- the Σ7 (321)[-111] symmetric tilt grain boundary in rock-salt TaC: DFT-r2SCAN (remark: not checked against measurements) reversible work of separation into plain, relaxed crystal faces 4.30 J/m^2, perfect-crystal cleavage energy for the planes of the boundary 6.76 J/m^2
- (43-74) twin boundary in hcp Ru: DFT-r2SCAN (remark: not checked against measurements; a lower structure may exist; may depend on the cell's size) reversible work of separation into plain, relaxed crystal faces 5.03 J/m^2
- Σ3 (11-1)_1/(-1-15)_2 ATGB (rotation axis [1-10]) in diamond-cubic Ge: DFT-r2SCAN (remark: not checked against measurements; may depend on the cell's size) reversible work of separation into plain, relaxed crystal faces 2.00 J/m^2
- the Σ33 (118)[1-10] symmetric tilt grain boundary in bcc Ta: DFT-r2SCAN (remark: not checked against measurements) reversible work of separation into plain, relaxed crystal faces 4.46 J/m^2, perfect-crystal cleavage energy for the planes of the boundary 5.70 J/m^2
- (33-64) twin boundary of WC-structured TaN: DFT-r2SCAN (remark: not checked against measurements; a lower structure may exist) reversible work of separation into plain, relaxed crystal faces 3.40 J/m^2
- Σ67 (337)[1-10] symmetric tilt grain boundary in diamond-cubic C: DFT-r2SCAN (remark: not checked against measurements; a lower structure may exist) reversible work of separation into plain, relaxed crystal faces 8.24 J/m^2
- FCC Al symmetric tilt grain boundary (Σ33, rotation axis [11-2], GB plane (714)): DFT-r2SCAN (remark: not checked against measurements) reversible work of separation into plain, relaxed crystal faces 1.62 J/m^2, perfect-crystal cleavage energy for the planes of the boundary 2.29 J/m^2
- the Σ15 (5-12)[11-2] symmetric tilt grain boundary in fcc Au: DFT-r2SCAN (remark: not checked against measurements) reversible work of separation into plain, relaxed crystal faces 1.77 J/m^2, perfect-crystal cleavage energy for the planes of the boundary 2.18 J/m^2